DFT results

At the optB86b-vdW level, Cs2CdZrO4 (space group I-4, tetragonal) shows a m_e* of 0.50 mₑ.
At the GGA-PBEsol level, Cs2MgSnTe4 (space group I-42m) shows a m_e* of 0.41 mₑ.